At the r²SCAN + SOC level, monoclinic Br4Cl2In2Zr in C2/m, No. 12 shows a valence-band spin splitting of 0.00 meV, a k-linear spin-splitting coefficient of the valence band of 0.00 eV Å, an energy separation of the spin-split conduction bands of 0.00 meV and a coefficient α of the linear-in-k spin splitting in the conduction band of 0.00 eV Å.